Simulation summary

- L12 titanium trialuminide in Pm-3m: PET-MAD-S 1.6 (machine-learned potential) volume 15.5 A^3/atom
- InAl2NAs2 in P3m1, -1.5% equibiaxial strain in (0001): PET-OMAD-S (machine-learned potential) strain-induced change in total energy 4.788 meV per atom, direction-averaged in-plane stress σip (positive for tension) -2.607 GPa